According to r2SCAN+rVV10, MgHg<sub>4</sub>TeSe<sub>4</sub> (space group I-4, tetragonal) has an atomic volume of 29 Å³ per atom.